First-principles data

At the PBEsol (partly with r2SCAN force constants) + T-matrix and Boltzmann transport level, a substitutional Fe impurity at the Al site (Fe$_{\mathrm{Al}}$) in α-Al$_2$O$_3$ (space group R$\bar{3}$c) (charge +2, 3 unpaired electrons, no free-carrier scattering, 1e20 defects/cm³, averaged over directions) (remark: the same calculation in r2SCAN missed its lab check on dopants that give free carriers; the defect's scattering is probably a little low; leaves out scattering by the defect's spin or reorientation) shows a lattice thermal conductivity at room temperature with defect scattering from force-constant changes only of 32.8 W/m·K.

According to r2SCAN + T-matrix and Boltzmann transport, a substitutional Y impurity at the Si site (Y$_{\mathrm{Si}}$) in beta-Si$_3$N$_4$ (charge -1, no free-carrier scattering, averaged over directions) (remark: this method missed its lab check on dopants that give free carriers; the defect's scattering is probably a little low; this method makes the pure crystal's conductivity far too high) has a lattice thermal conductivity at room temperature for a defect concentration of 1 × 10¹⁷ cm⁻³ of 203 W/m·K, a lattice thermal conductivity at room temperature for a defect concentration of 1 × 10¹⁸ cm⁻³ of 190 W/m·K, a lattice thermal conductivity at room temperature for a defect concentration of 1 × 10¹⁹ cm⁻³ of 134 W/m·K and a κ$_{ph}$ (T = 300 K, N$_{def}$ = 1 × 10²⁰ cm⁻³) of 54.5 W/m·K.

At the r2SCAN + T-matrix and Boltzmann transport level, a substitutional vanadium impurity at the Zn site in ZnInGaO$_4$ (space group R3m) (ordered model, charge +3, no free-carrier scattering, averaged over directions) (remark: this method missed its lab check on dopants that give free carriers; the defect's scattering is probably a little low; the real, disordered material conducts heat much less well) shows a lattice thermal conductivity at room temperature for a defect concentration of 1 × 10¹⁷ cm⁻³ of 24.7 W/m·K, a lattice thermal conductivity at room temperature for a defect concentration of 1 × 10¹⁸ cm⁻³ of 24.5 W/m·K, a lattice thermal conductivity at room temperature for a defect concentration of 1 × 10¹⁹ cm⁻³ of 23.0 W/m·K, a κ$_{ph}$ (T = 300 K, N$_{def}$ = 1 × 10²⁰ cm⁻³) of 17.0 W/m·K and a 300 K lattice thermal conductivity at a defect density of 1E21 cm-3 of 9.17 W/m·K.

According to PBEsol (partly with r2SCAN force constants) + T-matrix and Boltzmann transport, a substitutional Mn impurity at the Si site (Mn$_{\mathrm{Si}}$) in 4H-SiC (space group P6$_3$mc) (4H polytype, quasi-cubic (k) Si site, charge -2, 5 unpaired electrons, no free-carrier scattering, 1e20 defects/cm³, averaged over directions) (remark: the same calculation in r2SCAN missed its lab check on dopants that give free carriers; the defect's scattering is probably a little low; leaves out scattering by the defect's spin or reorientation) has a lattice thermal conductivity at room temperature with a boundary scattering length of 20 nm of 24.0 W/m·K, a lattice thermal conductivity at room temperature with a boundary scattering length of 100 nm of 50.2 W/m·K and a lattice thermal conductivity at room temperature with a boundary scattering length of 1000 nm of 93.1 W/m·K.

According to HSE06 (partly with r2SCAN force constants) + T-matrix and Boltzmann transport, a substitutional W impurity at the Al site (W$_{\mathrm{Al}}$) in wurtzite AlN (charge +1, 2 unpaired electrons, no free-carrier scattering, 1e20 defects/cm³) (remark: the same calculation in r2SCAN missed its lab check on dopants that give free carriers; the defect's scattering is probably a little low; leaves out scattering by the defect's spin or reorientation) has a phonon thermal conductivity normal to the c-axis at room temperature of 105 W/m·K and a c-axis lattice thermal conductivity κ$_L$ at room temperature of 110 W/m·K.

At the r2SCAN + T-matrix and Boltzmann transport level, interstitial Si in C (space group Fd-3m) (charge -1, 1 unpaired electron, no free-carrier scattering) (remark: this method missed its lab check on dopants that give free carriers; leaves out scattering by the defect's spin or reorientation; rough, as it's largely extrapolated to long waves) shows a 300 K lattice thermal conductivity at a defect density of 1E21 cm-3 of 190 W/m·K.

At the HSE06 (partly with r2SCAN force constants) + T-matrix and Boltzmann transport level, Co on Si's site in diamond cubic Si (space group Fd-3m) (neutral, 1 unpaired electron, 1e20 defects/cm³) (remark: the same calculation in r2SCAN missed its lab check; leaves out scattering by the defect's spin or reorientation; rough, as its electronic state depends on the k-points) shows a κ$_{lat}$ at room temperature with the defects modeled as pure mass disorder of 127 W/m·K and a lattice thermal conductivity at room temperature with defect scattering from force-constant changes only of 52.4 W/m·K.

According to PBEsol (partly with r2SCAN force constants) + T-matrix and Boltzmann transport, a substitutional vanadium impurity at the Hf site in monoclinic HfO$_2$ (space group P2$_1$/c) (charge +1, no free-carrier scattering, 1e20 defects/cm³, averaged over directions) (remark: the same calculation in r2SCAN missed its lab check on dopants that give free carriers; the defect's scattering is probably a little low; the host's anharmonic force constants fit less well than usual) has a lattice thermal conductivity at room temperature with defect scattering from force-constant changes only of 10.8 W/m·K.

At the r2SCAN + T-matrix and Boltzmann transport level, a substitutional Fe impurity at the Ga site (Fe$_{\mathrm{Ga}}$) in wurtzite GaN (space group P6$_3$mc) (neutral, 5 unpaired electrons, averaged over directions) (remark: this method missed its lab check; leaves out scattering by the defect's spin or reorientation) shows a lattice thermal conductivity at room temperature for a defect concentration of 1 × 10¹⁷ cm⁻³ of 240 W/m·K, a lattice thermal conductivity at room temperature for a defect concentration of 1 × 10¹⁸ cm⁻³ of 240 W/m·K, a lattice thermal conductivity at room temperature for a defect concentration of 1 × 10¹⁹ cm⁻³ of 238 W/m·K, a κ$_{ph}$ (T = 300 K, N$_{def}$ = 1 × 10²⁰ cm⁻³) of 217 W/m·K and a 300 K lattice thermal conductivity at a defect density of 1E21 cm-3 of 135 W/m·K.

According to PBEsol (partly with r2SCAN force constants) + T-matrix and Boltzmann transport, Cl on P's site in zinc-blende GaP (space group F-43m) (charge +2, no free-carrier scattering, 1e20 defects/cm³) (remark: the same calculation in r2SCAN missed its lab check on dopants that give free carriers; the defect's scattering is probably a little low) has a lattice thermal conductivity at room temperature with a boundary scattering length of 20 nm of 6.00 W/m·K, a lattice thermal conductivity at room temperature with a boundary scattering length of 100 nm of 11.7 W/m·K and a lattice thermal conductivity at room temperature with a boundary scattering length of 1000 nm of 20.7 W/m·K.

At the r2SCAN + T-matrix and Boltzmann transport level, Y on B's site in zinc-blende BP (space group F-43m) (neutral, Y relaxed off the site) (remark: this method missed its lab check; may not be converged in the phonon mesh; rough, as it's largely extrapolated to long waves) shows a 300 K lattice thermal conductivity at a defect density of 1E21 cm-3 of 32.3 W/m·K.

At the r2SCAN + T-matrix and Boltzmann transport level, Fe on Ga's site in beta-Ga2O3 (space group C2/m) (octahedral Ga site, charge +2, 3 unpaired electrons, no free-carrier scattering, averaged over directions) (remark: this method missed its lab check on dopants that give free carriers; the defect's scattering is probably a little low; leaves out scattering by the defect's spin or reorientation; the change in the bonds probably reaches beyond the atoms calculated) shows a lattice thermal conductivity at room temperature for a defect concentration of 1 × 10¹⁷ cm⁻³ of 18.7 W/m·K, a lattice thermal conductivity at room temperature for a defect concentration of 1 × 10¹⁸ cm⁻³ of 18.7 W/m·K, a lattice thermal conductivity at room temperature for a defect concentration of 1 × 10¹⁹ cm⁻³ of 18.4 W/m·K, a κ$_{ph}$ (T = 300 K, N$_{def}$ = 1 × 10²⁰ cm⁻³) of 16.4 W/m·K and a 300 K lattice thermal conductivity at a defect density of 1E21 cm-3 of 9.97 W/m·K.

At the PBEsol (partly with r2SCAN force constants) + T-matrix and Boltzmann transport level, Zn on Al's site in AlSb (space group F-43m) (charge -1, no free-carrier scattering, 1e20 defects/cm³) (remark: the same calculation in r2SCAN missed its lab check on dopants that give free carriers) shows a κ$_{lat}$ at room temperature with the defects modeled as pure mass disorder of 35.7 W/m·K.

According to r2SCAN + T-matrix and Boltzmann transport, a substitutional Co impurity at the Mg site (Co$_{\mathrm{Mg}}$) in rock-salt MgO (neutral, 3 unpaired electrons, 1e20 defects/cm³) (remark: this method missed its lab check; leaves out scattering by the defect's spin or reorientation) has a κ$_{lat}$ at room temperature with the defects modeled as pure mass disorder of 46.5 W/m·K and a lattice thermal conductivity at room temperature with defect scattering from force-constant changes only of 52.7 W/m·K.

At the PBEsol (partly with r2SCAN force constants) + T-matrix and Boltzmann transport level, a substitutional P impurity at the B site (P$_{\mathrm{B}}$) in cubic BAs (space group F$\bar{4}$3m) (charge +2, no free-carrier scattering) (remark: the same calculation in r2SCAN missed its lab check on dopants that give free carriers; from a small supercell, whose images affect the defect strongly) shows a lattice thermal conductivity at room temperature for a defect concentration of 1 × 10¹⁷ cm⁻³ of 1240 W/m·K, a lattice thermal conductivity at room temperature for a defect concentration of 1 × 10¹⁸ cm⁻³ of 1150 W/m·K, a lattice thermal conductivity at room temperature for a defect concentration of 1 × 10¹⁹ cm⁻³ of 741 W/m·K, a κ$_{ph}$ (T = 300 K, N$_{def}$ = 1 × 10²⁰ cm⁻³) of 272 W/m·K and a 300 K lattice thermal conductivity at a defect density of 1E21 cm-3 of 99.5 W/m·K.

According to PBEsol (partly with r2SCAN force constants) + T-matrix and Boltzmann transport, a substitutional Sc impurity at the In site (Sc$_{\mathrm{In}}$) in bixbyite In$_2$O$_3$ (space group Ia$\bar{3}$) (C2-symmetric In site, neutral, 1e20 defects/cm³) (remark: the same calculation in r2SCAN missed its lab check) has a lattice thermal conductivity at room temperature with a boundary scattering length of 20 nm of 3.51 W/m·K, a lattice thermal conductivity at room temperature with a boundary scattering length of 100 nm of 5.89 W/m·K and a lattice thermal conductivity at room temperature with a boundary scattering length of 1000 nm of 9.92 W/m·K.